DFT results

Calculations on a Si atom (bonded to H and 3 C) of intact adsorbed SiHMe3 on clean (-111)-oriented monoclinic HfO$_{2}$ surface (adsorbate coverage of 0.76 per nm²) with r2SCAN+rVV10 yield a bond length Si-H of 1.51 Å, a bond length Si-C of 1.86 Å and a height above the adsorbate-free surface's top heavy atom of 1.9 Å.

Calculations on a Si atom (in H8NSi3; bonded to 2 H and N, and to O of the surface; Si-N 1.76 Å, Si-surface O 1.69 Å) of reacted trisilylamine (split into H8NSi3 (on O and Zn) and H (on Zn)) on hydroxylated wurtzite ZnO(0001) surface with 5.6 OH per nm² in bridge sites (adsorbate coverage of 0.92 per nm²) with r2SCAN+rVV10 (remark: the slab has an unscreened polarization field; other products may be lower) yield a bond length Si-H of 1.48 Å and a height above the adsorbate-free surface's top heavy atom of 1.4 Å.

Calculations on a Si atom (in C6H16NSi; bonded to 2 H and N, and to 2 O of the surface) of the adsorbed product of the step SiH3* → SiH2* + H* (earlier: SiH3(NiPr2) dissociates at its bond to NiPr2) on clean (0001) face of Al$_{2}$O$_{3}$ in the alpha phase (adsorbate coverage of 0.73 per nm²) with r2SCAN+rVV10 (remark: the product may have lower forms) yield a bond length Si-H of 1.47 Å, a bond length Si-N of 2.10 Å, a shortest bond length Si-O (to the surface) of 1.78 Å, a longest bond length Si-O (to the surface) of 1.90 Å and a height above the adsorbate-free surface's top heavy atom of 1.2 Å.